First-principles data

Task: estimate the transition-state theory on HSE06-D3(BJ)//r²SCAN+rVV10 result for the reaction PH3(g) → PH2* + H* (dissociative adsorption) at the two atoms of one dimer (bare Si and bare Si) on bare Si(001)-(2×1) surface, biaxial strain −3.0% (lateral cell area of 2.22 nm²) (remark: r2SCAN+rVV10 missed its lab check on barriers).
Answer: log10 of the number of barrier crossings per second per free site from the gas at 1 Torr, 1000 °C 4.6, common logarithm of the rate constant in s⁻¹ for the adsorbed reactant to cross the barrier at 400 °C 6.5, common logarithm of the rate constant in s⁻¹ for the adsorbed reactant to cross the barrier at 600 °C 7.9, common logarithm of the rate constant in s⁻¹ for the adsorbed reactant to cross the barrier at 800 °C 8.8 and common logarithm of the rate constant in s⁻¹ for the adsorbed reactant to cross the barrier at 1000 °C 9.4

Task: estimate the transition-state theory on rev-vdW-DF2//r²SCAN+rVV10 result for the reaction SiH4(g) + Cl* → H* + SiH3Cl(g) (exchange with a surface group; the two bonds swap partners) at a surface Si atom on Cl-covered Si(001)-2×1, with one P atom just under the site (2.36 nm² cell) (remark: not checked against measurements).
Answer: log10 of the number of barrier crossings per second per free site from the gas at 1 Torr, 400 °C -7.4, log10 of the number of barrier crossings per second per free site from the gas at 1 Torr, 600 °C -5.0, log10 of the number of barrier crossings per second per free site from the gas at 1 Torr, 800 °C -3.4 and log10 of the number of barrier crossings per second per free site from the gas at 1 Torr, 1000 °C -2.3

Task: estimate the transition-state theory on r²SCAN+rVV10 result for the reaction SiH4(g) → SiH3* + H* (dissociative adsorption; SiH3 goes to the Si atom and H to the Ga atom) at the two atoms of one dimer (bare Si and bare Ga) on clean Si(001)-2×1 (2.36 nm² cell) (remark: this method missed its lab check on barriers; a lower path may exist).
Answer: log10 of the number of barrier crossings per second per free site from the gas at 1 Torr, 400 °C 1.0, log10 of the number of barrier crossings per second per free site from the gas at 1 Torr, 600 °C 1.6, log10 of the number of barrier crossings per second per free site from the gas at 1 Torr, 800 °C 2.0, log10 of the number of barrier crossings per second per free site from the gas at 1 Torr, 1000 °C 2.3, common logarithm of the rate constant in s⁻¹ for the adsorbed reactant to cross the barrier at 400 °C 7.6 and common logarithm of the rate constant in s⁻¹ for the adsorbed reactant to cross the barrier at 600 °C 8.7

Q: What does transition-state theory on HSE06-D3(BJ)//r²SCAN+rVV10 with a CCSD(T) cluster correction give for the reaction H2Se(g) → SeH* + H* (dissociative adsorption) at two bonded surface atoms (bare Ge and bare Ge) on Ge(110) surface with its remaining dangling bonds terminated by H (lateral cell area of 1.36 nm²) (remark: r2SCAN+rVV10 missed its lab check on barriers)?
A: The log10 of the number of barrier crossings per second per free site from the gas at 1 Torr, 400 °C is 4.6, the log10 of the number of barrier crossings per second per free site from the gas at 1 Torr, 500 °C is 4.3, the common logarithm of the rate constant in s⁻¹ for the adsorbed reactant to cross the barrier at 300 °C is 9.8, the common logarithm of the rate constant in s⁻¹ for the adsorbed reactant to cross the barrier at 400 °C is 10.2 and the common logarithm of the rate constant in s⁻¹ for the adsorbed reactant to cross the barrier at 500 °C is 10.5.